We ran r2SCAN on PrVO4 (P21/c) and found that its DOS effective mass md* of the conduction band is 11 mₑ, its electron effective density of states (Nc) at 300 K is 9.2e+20 cm^-3, its energy distance from the lowest conduction band to the next is 0.00 eV, its hole effective mass is 4.7 mₑ, its hole DOS effective mass is 5.3 mₑ and its effective DOS Nv (T = 300 K) is 3.1e+20 cm^-3. We ran r2SCAN on InMg (R-3m) and found that its reflectivity (450 nm) is 83 %, its reflectivity (550 nm) is 78 %, its reflectivity (633 nm) is 64 % and its reflectivity (650 nm) is 71 %. When NaAg3TiS4 (P-43m) is calculated with r2SCAN shifted to the HSE06 gap, the long-wavelength index of refraction is 2.30, the ion-clamped dielectric constant is 5.28, the refractive index at 589 nm is 2.47, the direct optical absorption onset E_onset at 1 μm⁻¹ is 2.92 eV, the calculated excess of the optical onset over the energy gap is 0.44 eV and the direct optical absorption onset E_onset at 10 μm⁻¹ is 3.25 eV. When Ca3GaPt3 (Cmcm) is calculated with r2SCAN, the V/N is 21.9 Å³/atom. When GeMn4Ni15 (P4/mmm) is calculated with r2SCAN, the shortest Ni–Ge distance is 2.49 Å, the shortest Ni–Ni distance is 2.49 Å and the shortest Mn–Ni distance is 2.50 Å. We ran r2SCAN+rVV10 on Br3Cl4Nb3Te (P3m1) and found that its in-plane electron effective mass m*ab is 5.9 mₑ and its electron m* (∥ c) is 1.4 mₑ. We ran r2SCAN on LaSi3N5 (P212121) and found that its elastic modulus c44 is 103 GPa, its elastic modulus c55 is 98.8 GPa and its elastic modulus c66 is 127 GPa. When GaNi2SbTi2 (I-42d) is calculated with r2SCAN, the shortest Ti–Ni distance is 2.44 Å, the shortest Ni–Ga distance is 2.49 Å and the shortest Ni–Sb distance is 2.52 Å.